Computed values

With ωB97M-V/SMD//B3LYP-D4 with no outer waters, we obtain for the dication [Ru(NCS)(H2O)5]²⁺ in water (octahedral, doublet, ligand bound by 1 N; ligand, in any protonation state: thiocyanate) a Wiberg bond order of the Ru–N bond to the ligand of 0.65, a WBI_min(Ru–OH2) of 0.31 and a max Wiberg BO for Ru–aqua bonds of 0.39.